Computed values

OH-terminated α-cristobalite SiO2(101) bearing 4.9 single Si–OH groups per square nanometer, surface O atom (bonded to H and Si, and to Al of the adsorbate; level with the adsorbate-free surface's top heavy atom) beside intact adsorbed AlHMe2, coverage = 0.61/nm2; r2SCAN on r2SCAN+rVV10 geometries; Bader atomic charge q(O) in the electronic ground state -1.55 e; final-state Bader charge of O, including the core-hole charge -1.06 e
a-Al2O3 functionalized with OH at 7.2 groups/nm², surface O atom (bonded to H and Al, and to W of the adsorbate; 0.6 Å below the adsorbate-free surface's top heavy atom) beside reacted W(NtBu)2(NMe2)2 (turned into C12H31N4W (with H from the slab, on O)), coverage = 0.45/nm2; r2SCAN on r2SCAN+rVV10 geometries (remark: one small patch, and a learned potential made the glass; the surface is metastable, as it has a lower form; other products may be lower); Bader atomic charge q(O) in the electronic ground state -1.39 e; final-state Bader charge of O, including the core-hole charge -0.90 e
monoclinic hafnium dioxide (P21/c, no. 14), interstitial lithium atom (Li_i), charge state +1; r2SCAN; QTAIM charge of a single O atom 4.4 Å away from the defect centre -1.34 e
surface-hydroxylated m-ZrO2(-111) (4.5 OH_br/nm²), surface O atom (bonded to H and Zr, and to Si of the adsorbate; 0.5 Å above the adsorbate-free surface's top heavy atom) beside reacted SiH2Cl2 (split into SiH2 (on O) and 2 × Cl (on Zr)), coverage = 0.75/nm2; r2SCAN on r2SCAN+rVV10 geometries (remark: other products may be lower); Bader atomic charge q(O) in the electronic ground state -1.43 e; final-state Bader charge of O, including the core-hole charge -0.89 e
amorphous InGaZnO4 with 6.9 OH per nm², surface O atom (bonded to Zn and Ga, and to Al of the adsorbate; 0.6 Å below the adsorbate-free surface's top heavy atom) beside the adsorbed product of the step O-AlMe(OiPr)* + H2O → O-Al(OH)(OiPr)* + CH4 (earlier: AlMe2(OiPr) monomer binds at O-H and loses Me as CH4), coverage 0.86 per nm²; r2SCAN on r2SCAN+rVV10 geometries (remark: one small patch, and a learned potential made the glass; the surface is metastable, as it has a lower form; the product may have lower forms); Bader atomic charge q(O) in the electronic ground state -1.43 e; final-state Bader charge of O, including the core-hole charge -0.84 e